DFT results

formula; symmetry; case; functional; remark; result
B2 VRu; Pm-3m; +2.4% uniaxial strain along [111], other dimensions held; mBEEF; -; "average DOS within approximately ±0.2 eV of the Fermi level 1.626 states/eV per atom; Fermi-surface average of v_F 3.164 10⁵ m/s; E(ε) − E(0) 8.618 meV/atom; uniaxial tensile stress (negative in compression) 7.973 GPa"
SrVNiAs2; I-4m2; -; rMS-RPBEl; -; "average DOS within approximately ±0.2 eV of the Fermi level 0.421 states/eV per atom; spin polarization P close to the Fermi level 38.58 %; largest local spin magnetic moment μ_spin 1.462 μB"
VWZn; P3m1; -1% biaxial strain in the (11-20) plane; PBEsol; -; "average DOS within approximately ±0.2 eV of the Fermi level 0.714 states/eV per atom; Fermi-surface average of v_F 3.163 10⁵ m/s; E(ε) − E(0) 3.640 meV/atom; avg. in-plane stress (+ = tension) -4.267 GPa"
GdCoGa2; Cmmm; -; r2SCAN; -; "average DOS within approximately ±0.2 eV of the Fermi level 0.658 states/eV per atom; spin polarization P close to the Fermi level 6.07 %; largest local spin magnetic moment μ_spin 6.853 μB"
Ba2CaNbS6; C2/m; at 2 GPa; r2SCAN; -; average DOS within approximately ±0.2 eV of the Fermi level 0.653 states/eV per atom
VCo; Pm-3m; +1.5% uniaxial strain along [111]; HSE06; -; "average DOS within approximately ±0.2 eV of the Fermi level 0.252 states/eV per atom; spin polarization P close to the Fermi level 60.68 %; largest local spin magnetic moment μ_spin 1.806 μB"
Cr2B; I4/mcm; +2% uniaxial strain along [001], other dimensions held; r2SCAN; -; "average DOS within approximately ±0.2 eV of the Fermi level 0.759 states/eV per atom; E(ε) − E(0) 5.791 meV/atom; uniaxial tensile stress (negative in compression) 9.904 GPa"
Bi2LaAlO6; P4/mmm; -; WC; -; average DOS within approximately ±0.2 eV of the Fermi level 0.084 states/eV per atom
Mg5Y; C2/m; -; r2SCAN; -; "average DOS within approximately ±0.2 eV of the Fermi level 0.491 states/eV per atom; total energy with respect to the Cmmm structure 29.90 meV/atom"
Cu2HPTe4; P1; -; r2SCAN; -; average DOS within approximately ±0.2 eV of the Fermi level 0.052 states/eV per atom
VNi5; Cmmm; +3% uniaxial strain along [001], other dimensions held; PBEsol; -; "average DOS within approximately ±0.2 eV of the Fermi level 1.093 states/eV per atom; E(ε) − E(0) 9.163 meV/atom; uniaxial tensile stress (negative in compression) 8.965 GPa"
ZrCu4Zn; F-43m; -; SCAN; -; average DOS within approximately ±0.2 eV of the Fermi level 0.221 states/eV per atom
SrTi2HfO6; P4/mmm; -; r2SCAN+rVV10; -; average DOS within approximately ±0.2 eV of the Fermi level 0.467 states/eV per atom
Nb2BiS6; C2/m; -; HSE06; -; average DOS within approximately ±0.2 eV of the Fermi level 0.094 states/eV per atom
TiFe4In; F-43m; +2.4% biaxial strain in the (111) plane, other dimensions held; r2SCAN; doubtful; "average DOS within approximately ±0.2 eV of the Fermi level 0.963 states/eV per atom; spin polarization P close to the Fermi level -42.86 %; largest local spin magnetic moment μ_spin 2.641 μB; orbital moment m_orb of the most strongly magnetic element 0.044 μB; E(ε) − E(0) 14.86 meV/atom; avg. in-plane stress (+ = tension) 6.250 GPa"
ordered PbCdSe0.5Te1.5; I4/mmm; on the lattice of Sn2Cd2SeTe3; r2SCAN; -; average DOS within approximately ±0.2 eV of the Fermi level 0.207 states/eV per atom